First-principles data

cyclic C(CH3)(NCH3)N(CH3)SiH adsorbed on the Ni(111) surface | rev-vdW-DF2 (remark: some starts fell apart, so it may be short-lived) | intra-adsorbate C–Si bond length: 2.38 Å | intra-adsorbate Si–H bond length: 1.77 Å | intra-adsorbate Si–N bond length: 1.71 Å